DFT results

compound & symmetry & theory & result \\
\hline
Ni$_2$Ge & P2$_1$/m & DFT (r2SCAN) & interband ε2 (3 eV) 10; interband ε2 (5 eV) 9.9 \\
BaAu$_2$Si$_2$ & Fddd & DFT (r2SCAN) & interband ε2 (3 eV) 11; interband ε2 (5 eV) 5.8 \\
LaCuGa$_2$ & Cmcm & DFT (r2SCAN) & interband ε2 (0.5 eV) 22; interband ε2 (0.75 eV) 52; interband ε2 (1 eV) 44; interband ε2 (1.25 eV) 27; interband ε2 (1.5 eV) 34; interband ε2 (2 eV) 29 \\
BaZn2InSn & P4/nmm & DFT (r2SCAN) & interband ε2 (0.5 eV) 30; interband ε2 (0.75 eV) 19; interband ε2 (1 eV) 15; interband ε2 (1.25 eV) 17; interband ε2 (1.5 eV) 19; interband ε2 (2 eV) 20 \\